first transition state in the aqueous oxidation of the Si-H bond of Si(SiH3)(PH2)(OH)-H (a cluster model of silicon with phosphorus) by peracetic acid, 3 further explicit waters, etchant at 1 mol/L, multistep oxidation; at this point: Si-O forms and 2 H transfers by B3LYP-D4/C-PCM => Si-H distance (bond to the leaving group) 1.489 Å, magnitude of the imaginary frequency 73 cm-1, Si-O distance (forming bond) 2.185 Å, angle between the forming bond and the bond to the leaving group 72 degrees
loss of H⁺ from [Fe(C3H2O4)(H2O)4]⁺ to give [Fe(C3H2O4)(OH)(H2O)3] in water, ligand, in any protonation state: malonate by PBE0-D3(BJ)/SMD//B3LYP-D4 with 12 explicit outer waters (remark: the same calculation in ωB97M-V/SMD missed its lab check; the method's mean absolute error on like measurements is 2.2 log units) => pKa at 25 °C 4.0
gaseous P(OH)2⁻, in loosely held pieces, anion of: dihydroxophosphorus by ωB97M-V//ωB97X-D3(BJ) (remark: a ground state's spin is unsure) => ground-state spin multiplicity 3
H_i in a-Ga-Zn-O (Ga:Zn = 1:5) by r2SCAN (remark: a learned potential made the glass; not checked against measurements; the RPA puts such levels lower in energy; some of its traps are shallow in r2SCAN, and may ionise in a larger cell) => standard deviation over sites of the transition level (+1/-1) 0.18 eV, standard deviation over sites of the transition level (+1/-1, after any downhill hop at each charge) 0.19 eV
a-InGaZnO4 obtained at a quenching rate of 270 K ps⁻¹, O atom (bonded to 2 In, 1 Ga and 1 Zn at 1.86 to 2.35 Å), sample 3, generated by quenching, no defect introduced by HSE06 on r2SCAN geometries (remark: such values missed their lab check; a learned potential made the glass) => quadrupole coupling C_Q of ¹⁷O -1.88 MHz
bare bixbyite In2O3(111), reaction InCl3(PMe3)* + 3 H* (on O) → In vacancy holding 3 H + InCl3(PMe3)(g) at a top In atom (originally bonded to 5 O), 1.78 nm² cell by rev-vdW-DF2//r2SCAN+rVV10 (remark: not checked against measurements; a state may be metastable; the last uptake includes an O atom's return to its site) => desorption energy of the etch product 2.16 eV
amorphous In-Ga-Zn-O (In:Ga:Zn = 1:3:6), O atom (neighbours Zn at 1.90 Å (which has 4 O), Zn at 1.92 Å (4 O), Zn at 2.14 Å (4 O), In at 2.15 Å (5 O)), no defects, quench #4, broadening = 1 eV, energy calibrated to expt. ZnO peak by r2SCAN with a full core hole (remark: not checked against measurements; a learned potential made the glass) => peak cross-section of the O K-edge absorption (1st of 3 peaks) 1.09 Mb, peak cross-section of the O K-edge absorption (2nd of 3 peaks) 1.08 Mb, peak cross-section of the O K-edge absorption (3rd of 3 peaks) 0.42 Mb
rock salt-type ZnO:Mg (50% of cations), stress-free, Zn24Mg24O48 SQS supercell, one configuration by LDA (remark: not checked against measurements) => lattice constant a 4.188 Å
CHCHCH on Ni/Si-terminated NiSi(111) by rev-vdW-DF2 => net Bader charge on the adsorbate -1.87 e, work function change on adsorption (one adsorbate per 1.16 nm²) -0.33 eV, highest harmonic wavenumber of the adsorbate 3056 cm-1
Si(OH)3-OSiH3 + 2 HF reaction (aqueous, Si-O cleavage, SiO2 cluster model), 3 more waters included explicitly, 1 mol dm⁻³ etchant with its components already associated, proceeds associatively by ωB97M-V/SMD//B3LYP-D4 (remark: this method missed its lab check; in ωB97M-V/SMD it lies below a neighboring minimum, so is no barrier from that side) => Gibbs energy of the third transition state relative to the separated reactants (Si-O breaks, 25 °C) 40.0 kJ/mol
wurtzite AlN alloyed with Zn and Hf at 8.33% and 8.33% of the cation sites, respectively, (0001) film, +1% biaxial strain, one Al40Zn4Hf4N48 SQS by r2SCAN (remark: the same calculation in r2SCAN+rVV10 missed its lab check) => electromechanical coupling kt² 10.6 %
monoclinic (P21/c) HfO2 with Y on 6.25% of the cation sites and compensating vacancies on 1.56% of the O sites, clamped to the polar phase's (111) plane at +3% biaxial strain, in its own lowest orientation, one quasi-random Hf30Y2O63 cell by r2SCAN+rVV10 (remark: not checked against measurements) => mean static permittivity (at fixed strain) 18.4, static permittivity normal to the film (at fixed strain, with its long axis at about 55° to the film's normal, its twofold axis at about 55° to the film's normal and the normal within its obtuse angle) 18.4, mean optical permittivity 4.62, lowest principal static permittivity (at fixed strain) 15.4, middle principal static permittivity (at fixed strain) 18.9, highest principal static permittivity (at fixed strain) 21.0
single Ru adatom on one layer of pseudomorphic Ti on Ta(110) by PBEsol (remark: the same calculation in r2SCAN+rVV10 missed its lab check on metal adatoms; the added element's arrangement is assumed) => adsorption energy from the free atom (negative if bound) -7.669 eV
gas-phase dissociative ionization e⁻ + TiMeF2 → TiMeF + F⁺ + 2 e⁻ by PBE0-D3(BJ)//ωB97X-D3(BJ) (remark: not checked against measurements) => thermochemical threshold energy at 0 K 23.74 eV
oxidative attack of H2O2 on the Si–Ge bond of the Si(GeH3)3–GeH3 cluster model of SiGe in water, 3 extra explicit H2O, [etchant] = 1 M, multistep oxidation pathway by ωB97M-V/C-PCM//B3LYP-D4 (remark: this method missed its lab check) => Gibbs energy of the reactant complex relative to the separated reactants (25 °C) 37.2 kJ/mol, Gibbs energy of the first transition state relative to the separated reactants (Si-O forms and 2 H transfers, 25 °C) 115.1 kJ/mol, Gibbs energy of the intermediate relative to the separated reactants (adduct, 25 °C) 113.5 kJ/mol, Gibbs energy of the second transition state relative to the separated reactants (Ge-O forms, Si-Ge breaks and O-O breaks, 25 °C) 139.1 kJ/mol, Gibbs energy of the product complex relative to the separated reactants (25 °C) -361.6 kJ/mol
amorphous In-Zn oxide (In:Zn = 1:1), In atom (bonded to 6 O; to 5 O without the defect; 2.74 Å from the defect) at interstitial H (charge -1; as a hydroxyl; nearest metals In at 2.7 Å, In at 2.7 Å, In at 2.9 Å, In at 3.1 Å and Zn at 3.1 Å) by r2SCAN (remark: not checked against measurements; a learned potential made the glass; it may ionize in a larger cell; metals trap two of the electrons, and in HSE06 such forms are almost never as stable as charge +1; includes a lasting rearrangement of the glass; without the cell's charged background, about 0.2 eV higher per unit of positive charge; with the core hole its sign may differ) => initial-state In 1s binding-energy shift (relative to its element's mean in the defect-free film) 0.21 eV, initial-state In 1s binding-energy shift (relative to the same atom without the defect) -0.26 eV